Simulation summary

According to r2SCAN+rVV10, initially bare Pd(111), after adsorbing 11.4 Br per nm² (0.79 nm² cell) (remark: a rebuilt layer, which a real surface needn't reach; its electronic state is in doubt; r2SCAN+rVV10's magnetism here may be an artefact; this method missed its lab check on level shifts) has a work function of 5.70 eV and a change in work function from the unmodified surface of 0.44 eV.

According to RPBE on r2SCAN geometries, Os hopping between interstitial positions in Ir1 O2 [P4_2/mnm, No. 136] (remark: not checked against measurements; a structure wasn't relaxed in its final electronic state) has a migration barrier (along [001]) of 0.47 eV, a migration barrier (in all three dimensions) of 1.52 eV, a solution energy at the highest saddle (against bulk Os) of 6.07 eV, an energy of the true interstitial above the lowest form, where it takes a host atom's site of 0.37 eV and a migration barrier as a true interstitial, never resting on a host atom's site of 0.10 eV.

According to LAK on r2SCAN geometries, an In atom (bonded to 5 O at 2.13 to 2.20 Å) in a-In-Ga-O (cation ratio In:Ga = 1:5) (melt-quench model no. 8, without defects) (remark: such values missed their lab check, which had only other elements; a learned potential made the glass) has a quadrupole coupling C_Q of ¹¹⁵In of 232 MHz.

At the PBE0-D3(BJ)//ωB97X-D3(BJ) level, the gas-phase dissociative electron attachment e⁻ + AsH(NEt2)2 → AsH(NEt2) + NEt2⁻ (remark: not checked against measurements) shows a thermochemical threshold energy at 0 K of 1.51 eV.

According to LAK on r2SCAN geometries, a Zn atom (bonded to 4 O; 3.79 Å from the defect) at interstitial H (charge -1; as H on metal; nearest metals Zn at 1.6 Å, Zn at 1.8 Å, Zn at 3.0 Å, Zn at 3.0 Å and Zn at 3.2 Å) in amorphous Ga-Zn oxide (Ga:Zn = 1:5) (remark: such values missed their lab check; a learned potential made the glass; usually not the lowest form at this charge) has a quadrupole coupling C_Q of ⁶⁷Zn of 10.8 MHz.

According to DFT-HSE06, a Ga atom (bonded to 4 O at 1.82 to 1.95 Å; 3.2 Å from the defect's centre; 3.3 Å into the amorphous InGaZnO4 from the interface) at an O vacancy with 2 N in place of 2 O beside it (charge +2; 1.1 Å into the amorphous InGaZnO4 from the interface) in a stack of amorphous SiO2 film on amorphous InGaZnO4 (remark: one small model of the interface; includes a wider rearrangement of the stack; an unsure alignment) has an intrinsic-atomic-orbital (IAO) charge of Ga (ground state) of 1.11 e.

At the DFT-r2SCAN level, Rh on N's site in HfN [Fm-3m] shows a Bader charge of Rh of -1.94 e, a magnetic moment of Rh of 0 μB, a relaxation volume of 15.3 Å³ and a shortest Rh-Hf distance of 2.44 Å.

According to B2GP-PLYP-D3(BJ)//ωB97X-D3(BJ), gaseous Zr(OMe)4(NHMe2) (name: (dimethylamine)tetramethoxozirconium) (remark: not checked against measurements) has a vertical ionization energy of 9.05 eV.